Computed values

SOGGA11 gives tetragonal ZnTl2SiSe4 (I-42m, no. 121) (remark: doubtful: it relaxed to a cell whose proportions differ from the given one's by over 8%; without LO-TO splitting) a highest phonon wavenumber at q = 0 (without LO–TO splitting) of 412 cm⁻¹.
GGA-PBEsol predicts that tetragonal TaPd6Sn (P4/mmm, no. 123) (remark: without LO-TO splitting) has a highest phonon wavenumber at q = 0 (without LO–TO splitting) of 216 cm⁻¹.
optB88-vdW gives tetragonal Pd5GaP (P4/mmm, no. 123) an atomic volume of 15.2 Å³/atom.
HSE predicts that Ga2Al2PAs3 (R3m) has a computed bandgap energy of 2.01 eV.
r²SCAN predicts that tetragonal MgCoB (P4/nmm, no. 129) has an average DOS within approximately ±0.2 eV of the Fermi level of 0.210 states/eV per atom, an orientationally averaged unscreened plasma frequency of 3.956 eV, a bare in-plane plasma frequency ωp,ab of 4.368 eV, a Drude plasma energy ħω_p along the c axis of 2.964 eV, a bulk resistivity × MFP, directional mean of 19.15 10⁻¹⁶ Ω m² and an in-plane ρλ product of 16.56 10⁻¹⁶ Ω m².
r²SCAN predicts that triclinic Na3LiH4Se4 (P1, no. 1) (remark: without LO-TO splitting) has a highest phonon wavenumber at q = 0 (without LO–TO splitting) of 2379 cm⁻¹.
r²SCAN predicts that YAlPAs (R3m) has a hole conductivity effective mass (directional harmonic mean) of 0.376 mₑ.
HSE predicts that tetragonal CoSn2 (I4/mcm, no. 140) (-1.5% uniaxial strain along [110]) has a computed bandgap energy of 0.00 eV.
evGW@r2SCAN predicts that rhombohedral CdGa4P4Se (R3m, no. 160) (+1% uniaxial strain along [0001]) has a computed bandgap energy of 2.35 eV.
BEEF-vdW gives hexagonal W4SiC2P (P-6m2, no. 187) an E_form of 0.08 eV atom⁻¹.
MACE-MPA-0 (machine-learned potential) predicts that cubic TaNb6Pd (Pm-3, no. 200) has a shear modulus (VRH average) of 52.06 GPa, a Young's modulus (Voigt–Reuss–Hill average) of 141.9 GPa, a C11 of 268.1 GPa, a C12 of 125.5 GPa, a C44 of 42.10 GPa and a ν_VRH of 0.363.
EAM (force field) gives rhombohedral Ta2PtCu3 (R-3m, no. 166) a lowest zone-centre optic mode frequency (negative when imaginary) of 23.80 cm⁻¹.
PET-OMAD-S (machine-learned potential) gives trigonal In4P2AsSb (P3m1, no. 156) (-1% biaxial strain in the (0001) plane) a lowest zone-centre optic mode frequency (negative when imaginary) of 30.47 cm⁻¹.
GGA-PBEsol gives orthorhombic KRb3Br2Cl2F4 (Amm2, no. 38) an E_form of -1.88 eV atom⁻¹.
PET-MAD-S 1.6 (machine-learned potential) gives orthorhombic Ta2Al3Pb (Fmmm, no. 69) an E_form of 0.14 eV atom⁻¹.
r²SCAN gives tetragonal Nb2VRh (P4/mmm, no. 123) (+4.5% biaxial strain in the (001) plane, other dimensions held) a lowest zone-centre optic mode frequency (negative when imaginary) of 97.82 cm⁻¹.
HSE gives cubic CaCu4In (F-43m, no. 216) (+0.75% uniaxial strain along [001]) (remark: without LO-TO splitting) a highest phonon wavenumber at q = 0 (without LO–TO splitting) of 232 cm⁻¹.
vdW-DF2 gives tetragonal Ru2Ir3Ag (P4/mmm, no. 123) an average DOS within approximately ±0.2 eV of the Fermi level of 0.854 states/eV per atom.
r²SCAN predicts that orthorhombic Ga3NSb2 (Pmm2, no. 25) has an atomic volume of 21.8 Å³/atom.
r²SCAN predicts that Ba3PdAs4 (Immm) has a theoretical density of 5.542 g/cm³, a mean nearest-neighbour distance of 2.827 Å, a unit cell dimension a of 5.128 Å, a b lattice parameter of 5.845 Å, a unit-cell parameter c of 16.36 Å and a mean first-shell distance ⟨R⟩ for the Ba site of 3.368 Å.
PET-MAD-S 1.6 (machine-learned potential) gives trigonal Sn3Cd2HgTe6 (P3m1, no. 156) (remark: without LO-TO splitting) a highest phonon wavenumber at q = 0 (without LO–TO splitting) of 155 cm⁻¹.
LDA predicts that hexagonal BiCuO2 (P63/mmc, no. 194) has a C33 of 216.8 GPa, a C44 of 6.76 GPa and a ν_VRH of 0.425.
HSE gives rhombohedral Cs3RhF6 (R-3, no. 148) a computed bandgap energy of 4.71 eV.
HSE predicts that hexagonal Y3CoAl3Sn2 (P-62m, no. 189) has an atomic volume of 21.2 Å³/atom.